DFT results

Cs6Au2ClF3 (C2/m, #12) by r2SCAN+rVV10 => average Bader charge of Cs 0.83 e, average Bader charge of Au -0.74 e, average Bader charge of Cl -0.85 e, average Bader charge of F -0.89 e
rubidium calcium beryllium selenide Rb2CaBe2Se4 (C2/m, #12) by r2SCAN+rVV10 => average Bader charge of Rb 0.79 e, average Bader charge of Ca 1.47 e, average Bader charge of Be 1.63 e, average Bader charge of Se -1.58 e
ordered Ti3In0.5Ga0.5 (P-6m2, #187) by r²SCAN => average Bader charge of Ti 0.54 e, average Bader charge of In -1.68 e, average Bader charge of Ga -1.55 e
LaPtIn intermetallic (Pnma, #62) by r²SCAN => average Bader charge of La 1.50 e, average Bader charge of Pt -1.64 e, average Bader charge of In 0.14 e
magnesium rhodium gallium silicide Mg4Rh2GaSi (P-6m2, #187) by r²SCAN => average Bader charge of Mg 1.52 e, average Bader charge of Rh -2.72 e, average Bader charge of Ga -0.25 e, average Bader charge of Si -0.38 e
Sc4BiSb2Se (P2/m) by r²SCAN => average Bader charge of Sc 1.58 e, average Bader charge of Bi -1.55 e, average Bader charge of Sb -1.66 e, average Bader charge of Se -1.48 e
C8H5BrCl3N3 (P21/m) by r2SCAN+rVV10 => average Bader charge of C 0.37 e, average Bader charge of H 0.08 e, average Bader charge of N -0.95 e, average Bader charge of Br -0.04 e, average Bader charge of Cl -0.17 e
V3W4Cr intermetallic (P4/mmm, #123) by r²SCAN => average Bader charge of V 0.74 e, average Bader charge of W -0.62 e, average Bader charge of Cr 0.23 e
rubidium zirconium selenide Rb3ZrSe3 (C2/m, #12) by r2SCAN+rVV10 => average Bader charge of Rb 0.79 e, average Bader charge of Zr 1.61 e, average Bader charge of Se -1.33 e
SrMoON2 (Pmc2_1, #26) by r²SCAN => average Bader charge of Sr 1.60 e, average Bader charge of Mo 2.38 e, average Bader charge of O -1.26 e, average Bader charge of N -1.36 e
C26H34Cl4NOPPd (P1, #1) by r2SCAN+rVV10 => average Bader charge of N -1.22 e, average Bader charge of H 0.04 e, average Bader charge of Pd 0.53 e, average Bader charge of C 0.01 e, average Bader charge of P 1.66 e, average Bader charge of O -1.12 e
YbPd5Al2 intermetallic (I4/mmm, #139) by r²SCAN => average Bader charge of Yb 1.51 e, average Bader charge of Pd -1.09 e, average Bader charge of Al 1.97 e
Sc3Ti (P63/mmc) by r²SCAN => average Bader charge of Sc 0.77 e, average Bader charge of Ti -2.26 e
Sr5As3H (P6_3/mcm, #193) by r2SCAN+rVV10 => average Bader charge of Sr 1.37 e, average Bader charge of As -2.02 e, average Bader charge of H -0.80 e
K2AgBi intermetallic (Cmcm, #63) by r2SCAN+rVV10 => average Bader charge of K 0.74 e, average Bader charge of Ag -0.35 e, average Bader charge of Bi -1.12 e
FrPoF6 (R-3m, #166) by r²SCAN => average Bader charge of Fr 0.98 e, average Bader charge of Po 3.05 e, average Bader charge of F -0.67 e
calcium yttrium selenide CaY6Se8 (Fm-3m, #225) by r2SCAN+rVV10 => average Bader charge of Ca 1.43 e, average Bader charge of Y 1.78 e, average Bader charge of Se -1.52 e
Na4Y3ScO8 (R-3m) by r²SCAN => average Bader charge of Na 0.86 e, average Bader charge of Y 2.14 e, average Bader charge of Sc 2.06 e, average Bader charge of O -1.49 e
Zr2Ti3In3 intermetallic (Immm, #71) by r²SCAN => average Bader charge of Zr 0.56 e, average Bader charge of Ti 0.73 e, average Bader charge of In -1.10 e
brannerite-type MgV2O6 by r2SCAN+rVV10 => average Bader charge of Mg 1.78 e, average Bader charge of V 2.28 e, average Bader charge of O -1.06 e
MgZrCo intermetallic (Cmcm, #63) by r²SCAN => average Bader charge of Mg 0.53 e, average Bader charge of Zr 1.24 e, average Bader charge of Co -1.77 e
Rb4AuI2Br (P2/m, #10) by r2SCAN+rVV10 => average Bader charge of Rb 0.82 e, average Bader charge of Au -0.80 e, average Bader charge of I -0.81 e, average Bader charge of Br -0.84 e
Tb2Ti3Si4 (P41212) by r²SCAN => average Bader charge of Tb 1.40 e, average Bader charge of Ti 1.21 e, average Bader charge of Si -1.61 e
thallium lutetium copper sulfide TlLu2CuS4 (Cmcm, #63) by r²SCAN => average Bader charge of Tl 0.65 e, average Bader charge of Lu 1.98 e, average Bader charge of Cu 0.46 e, average Bader charge of S -1.27 e